First-principles data

RPBE-D3(0) on r²SCAN+rVV10 geometries run on one H atom on free-standing graphene with a six-atom hole (one ring) whose 6 rim atoms each carry one H, at the saddle point for passage through the sheet (remark: changing places with one of the sheet's atoms may be far easier; changing places with one of the sheet's atoms is probably far easier) finished: total spin magnetic moment = 1 μB
RPBE//rev-vdW-DF2 run on reaction Rh(hfac)(CO)2* + O* → Rh(hfac)(CO)* + CO2* on Rh(100), hfac: hexafluoroacetylacetonate (remark: this method puts whole depositions too far uphill) finished: ΔE_r (each adsorbed species calculated separately) = 0.56 eV
DFT-HSE06 run on O-vacancy defect near the HfO2(100) (orthorhombic)/Al2O3 (amorphous) interface, 4.6 Å into orthorhombic HfO2 from interface 2, site bonded to 3 Hf (remark: one site in one model) finished: integrated spin density in charge state -2 = 0.00 μB, smallest Hf-Hf interatomic distance across the vacant site (charge state -2) = 3.09 angstrom
LC-ωPBE-D3(BJ)/SMD//B3LYP-D4 run on Ge(OH)2F-SiH3 + CH3C(O)OOH reaction in water (Ge-Si bond oxidation, cluster model of SiGe), stepwise oxidative pathway, 1 M etchant, 3 added explicit waters (remark: this method missed its lab check; the change with temperature is unreliable; ωB97M-V's barriers for Ge and SiGe are far above those from measured etch rates) finished: log₁₀(k_TST/s⁻¹) per bond (80 °C, [etchant] = 1 M) = -0.3
HSE06 on r²SCAN+rVV10 geometries run on La-doped polar orthorhombic ZrO2 (Pca2₁) with La on 6.25% of cation sites and charge-compensating vacancies on 1.56% of O sites, lattice-matched to the polar phase's (001) plane under +1% biaxial strain, own minimum-energy orientation, cation disorder from a single Zr30La2O63 SQS (remark: not checked against measurements) finished: energy relative to the polar orthorhombic Pca2_1 film = -5.4 meV per formula unit
rev-vdW-DF2 run on Al(Me-amd)(C2H5) adsorbed on Al/Ru-terminated RuAl(110), Me-amd: N,N'-dimethylacetamidinate finished: adsorbate net charge from Bader charge analysis = 0.58 e, work function shift on adsorption at 1 adsorbate per 1.01 nm² = -1.15 eV, highest adsorbate normal-mode frequency (harmonic approximation) = 3049 cm⁻¹
harmonic transition-state theory on rev-vdW-DF2 run on the reaction Al(Me-amd)Cl2* → AlCl2* + Me-amd* on Al-terminated NiAl(100), Me-amd: N,N'-dimethylacetamidinate (remark: this method missed its lab check on barriers; a lower minimum than the products' lies just after the saddle) finished: log10 k_b (s⁻¹ per site, unit coverages) at 300 °C = 9.7
r²SCAN+rVV10 run on monoclinic (P21/c) ZrO2 with Al on 6.25% of cation sites and H on 3.12% of anion sites, unstressed, disorder represented by a single Zr30Al2O62H2 quasirandom cell finished: Al effective coordination number = 5.3, average bond distance of Al to its bonded neighbors = 1.935 angstrom, Zr effective coordination number = 6.7, average bond distance of Zr to its bonded neighbors = 2.134 angstrom, O effective coordination number = 3.4, average bond distance of O to its bonded neighbors = 2.123 angstrom
HSE06 ΔSCF on r²SCAN geometries run on amorphous indium gallium oxide with an atomic In:Ga ratio of 2:1, In atom (neighbours O at 2.08, 2.12, 2.17, 2.20, 2.21 and 2.62 Å; nearest metal Ga at 3.13 Å; 2.52 Å from the defect) at an O vacancy (charge +2; the missing O was bonded to 3 In and 1 Ga; nearest metals In at 2.4 Å, Ga at 2.5 Å, In at 2.5 Å, In at 2.6 Å and Ga at 3.3 Å) (remark: not checked against measurements; a learned potential made the glass; includes a lasting rearrangement of the glass; without the cell's charged background, about 0.2 eV higher per unit of positive charge) finished: ΔE_B(In 3d) with respect to the pristine-film In average = 0.06 eV
LAK on r²SCAN geometries run on amorphous indium gallium oxide with an atomic In:Ga ratio of 1:2, O atom (bonded to 1 In and 2 Ga at 1.86 to 2.13 Å), pristine, quenched model 3 (remark: such values missed their lab check; a learned potential made the glass) finished: ¹⁷O quadrupolar coupling constant C_Q = 2.10 MHz
HSE06 on r²SCAN+rVV10 geometries run on Er-doped polar orthorhombic ZrO2 (Pca2₁) with Er on 6.25% of cation sites and charge-compensating vacancies on 1.56% of O sites, Zr30Er2O63 SQS (one configuration), (001) film strained biaxially by +2%, collective polarization reversal, anions crossing the cation planes, Pbcm-mediated (remark: not checked against measurements) finished: polarization reversal barrier = 179.7 meV per formula unit
DFT-HSE06 run on 2H-MoS2 (space group P63/mmc), Se on S's site next to interstitial H, 2H polytype, at the measured lattice, charge -1, Cs symmetry, local vibrational mode: the 3rd highest of 3, a bend or wag of H across its bond to S finished: harmonic frequency ω = 703 cm⁻¹